Computed values

Formula & Symmetry & Case & Theory & Remark & Result \\
\hline
ordered CdS₀.₇₅Se₀.₂₅ & #139 & ε_[100] = -2%, uniaxial & r²SCAN & - & mean atomic volume 21 Å³ per atom \\
NbMn4Pb & F-43m & - & r²SCAN & - & mean atomic volume 17 Å³ per atom \\
LaAgPt₂Zn₂ & #66 & - & SevenNet-0 (machine-learned potential) & - & ΔH_f -0.6 eV/atom \\
Ni₄PdPt₃ & #139 & - & GGA-PBEsol & - & polycrystalline shear wave velocity 2.581 km s⁻¹; θ_D^el 367.9 K \\
Pt3TeS4Se & R3 & - & rVV10 & - & N(E) within ~0.4 eV of E_F 0.209 states/eV per atom; Hill-averaged shear modulus G_H 32.47 GPa; Hill-averaged Young's modulus 80.62 GPa; elastic modulus C11 170.6 GPa; elastic modulus C12 53.80 GPa; elastic modulus C13 32.39 GPa \\
VSTe & #187 & - & r2SCAN+D3(BJ) & - & ΔH_f -0.7 eV/atom \\
ordered Hg₀.₅Cd₀.₅Se & #8 & in the HgCdS₂ lattice & r²SCAN & - & calculated minimum direct band gap 0.632 eV \\
Sb₂Te₅ & #43 & - & r²SCAN & without LO-TO splitting & maximum zone-center phonon frequency (no LO-TO splitting) 194 1/cm \\
LiC₂N₂Br & #12 & - & HSE & - & calculated E_gap 6.5 eV \\
scheelite-type ScVO4 & I41/a & -1% biaxial strain in the (110) plane & r²SCAN & - & energy relative to the unstrained structure 1.078 meV per atom; direction-averaged in-plane stress σ_ip (positive for tension) -1.621 GPa \\
TiIr₆Rh & #225 & - & HISS & - & calculated E_gap 0.0 eV \\
CsKAuAs & Ama2 & - & HSEsol+SOC & - & lowest zone-center optical phonon frequency (negative if imaginary) 40.10 1/cm \\